## lone Sb atom on a substrate-free pristine GaSe single layer
RPBE on r2SCAN+rVV10 geometries results
remark: not checked against measurements; assumes that the spin changes freely
barrier to pass through the sheet from where it lands: 1.00 eV

## gas-phase reaction Ba(dmamp)2 → Ba(dmamp) + dmamp, dmamp: 1-dimethylamino-2-methyl-2-propoxo
ωB97M-V//PBE0-D3(BJ) results
remark: not checked against measurements
bond dissociation enthalpy at 298 K: 437.6 kJ/mol
Gibbs energy of reaction at 298 K and 1 bar: 373 kJ/mol
Gibbs energy of reaction at 500 K and 1 bar: 325 kJ/mol
Gibbs energy of reaction at 700 K and 1 bar: 278 kJ/mol

## gallium zinc oxide (amorphous, 1 Ga per 5 Zn), Zn atom (bonded to 4 O at 1.89 to 2.10 Å) (the higher in coupling of 2 such), no defects, quench #2
DFT-r2SCAN results
remark: such values missed their lab check; a learned potential made the glass
quadrupole coupling C_Q of ⁶⁷Zn: 26.4 MHz
field-gradient asymmetry η: 0.04

## Ni + Xe system (two neutral atoms in free space), in the lowest electronic state located
scalar-relativistic r2SCAN results
highest occupied orbital energy (1.3 Å apart): -6.18 eV
highest occupied orbital energy (1.4 Å apart): -5.69 eV
highest occupied orbital energy (1.5 Å apart): -5.30 eV
highest occupied orbital energy (1.6 Å apart): -4.74 eV
highest occupied orbital energy (1.8 Å apart): -3.85 eV
highest occupied orbital energy (2 Å apart): -3.29 eV

## ZrO2 (zirconia) [P42/nmc, No. 137], calcium-for-zirconium substitution (Ca_Zr)
DD-RSH-CAM results
remark: a further charge may be stable
highest stable charge: 0.00 e
lowest stable charge: -2 e

## beta-Si3N4 [P63/m], Sn on Si's site, charge -2, Sn relaxed off the site, like an interstitial beside a vacancy
DFT-PBEsol results
remark: its small supercell probably lowers the symmetry
on-site force constant of Sn (softest direction): 11.3 eV/Å²
on-site force constant of Sn (intermediate direction): 11.4 eV/Å²
on-site force constant of Sn (stiffest direction): 22.2 eV/Å²

## ZrCl4 adsorbed on bare Si(100), with buckled dimers (p(2×2)), coverage 0.85 per nm², intact
RPA+rSE@PBEsol//r2SCAN+rVV10 results
remark: not checked against measurements; partly dissociated, with a bond stretched by over 18%; at best metastable, as a reacted form is lower in r2SCAN+rVV10
adsorption energy (negative if bound): -1.79 eV

## indium zinc oxide (amorphous, 5 In per 1 Zn), O atom (bonded to 3 In at 2.09 to 2.16 Å), no defects, quench #2
HSE06 on r2SCAN geometries results
remark: such values missed their lab check; a learned potential made the glass
quadrupole coupling C_Q of ¹⁷O: -2.00 MHz